With r²SCAN with HSE06 band edges, we obtain for C on N's site in Mg2GaPN4 [Pmn21] (site 4b at 0.22 0.81 0.09, in the growth that favours it most) a formation energy with the Fermi level at midgap of 2.14 eV.

With r²SCAN with HSE06 band edges, we obtain for a chromium substitutional on copper in 2H delafossite CuInO2 a no-phonon line energy for hole trapping by the defect in charge state 0 of 1.20 eV, a lattice relaxation energy for hole capture by the 0 charge state of 0.26 eV, a mean energy of the phonons coupled to hole capture by a centre of charge 0 of 70 meV, a lower-bound estimate of the Huang–Rhys parameter S for hole trapping in charge state 0 of 3.8, a classical hole capture barrier (q = 0) of 0.84 eV and an emission peak energy for radiative hole capture in charge state 0 of 0.94 eV.

Calculations on Si on B's site in Mg3BN3 [P4/mmm] (in the growth that favours it most) with r²SCAN with HSE06 band edges (remark: further charges may be stable) yield a formation energy with the Fermi level at midgap of 2.80 eV.

With r²SCAN+rVV10, we obtain for ordered CdTe0.25Se0.75(110) [#215] (Cd2Se2-terminated, with Cd2TeSe beneath, from the bulk band edges) an ionization potential of 5.8 eV.